First-principles data

According to HSE06 on r²SCAN geometries, an O atom (bonded to 1 In, 2 Ga and 1 Zn; 2.55 Å from the defect) at interstitial H (charge -1; as H on metal; nearest metals In at 2.0 Å, In at 2.0 Å, Ga at 2.6 Å, Zn at 3.2 Å and In at 3.3 Å) in amorphous phase of In-Ga-Zn-O with 2:3:1 cation stoichiometry (remark: such values missed their lab check; a learned potential made the glass; usually not the lowest form at this charge) has a ¹⁷O quadrupolar coupling constant C_Q of 3.58 MHz.